Computed values

a-SiO2 (4.1 F/nm²), C atom (bonded to 2 H, O and C; one of 3 alike) of intact adsorbed (3-aminopropyl)triethoxysilane, surface coverage 0.69 nm⁻² by r²SCAN ΔSCF on r²SCAN+rVV10 geometries (remark: its lab check passed, but had no case like this; one small patch, and a learned potential made the glass; the surface is metastable, as it has a lower form) => C 1s core-level binding energy (CLBE, from the surface's pre-adsorption vacuum level, aligned to one measured peak) 292.49 eV
hydroxylated α-Al2O3(0001), with 15.3 bridging OH per nm², C atom (in C2H6AlO; bonded to 3 H and Al) of the adsorbed product of the step O-AlMe2* + H2O2 → O-AlMe(OMe)* + H2O (earlier: AlMe3 monomer binds at O-H and loses Me as CH4), coverage 0.73 per nm² by PBEsol ΔSCF on r²SCAN+rVV10 geometries (remark: its lab check passed, but had no case like this; the product may have lower forms) => C 1s core-level binding energy (CLBE, from the surface's pre-adsorption vacuum level, aligned to one measured peak) 287.87 eV